Simulation summary

- initially clean W(110) with 7.1 F atoms added per nm², recoil ejection of WF2 from the surface, collective kick of the WF₂ unit (shared ligands in) along the surface normal, outward, 10 W–W and 3 F–W bonds to the surface, W at −1.55 Å relative to the highest atom, 0.85 nm² cell, 0 K, one 12.25 eV trajectory: r2SCAN molecular dynamics kinetic energy of the WF2 along the normal (at 16.32 fs) 10.46 eV, kinetic energy of the WF2 along the normal (at 33.66 fs) 7.99 eV, kinetic energy of the WF2 along the normal (at 54.76 fs) 5.98 eV, kinetic energy of the WF2 along the normal (at 79.75 fs) 4.15 eV, kinetic energy of the WF2 along the normal (at 108.87 fs) 2.54 eV, kinetic energy of the WF2 along the normal (at 141.99 fs) 2.13 eV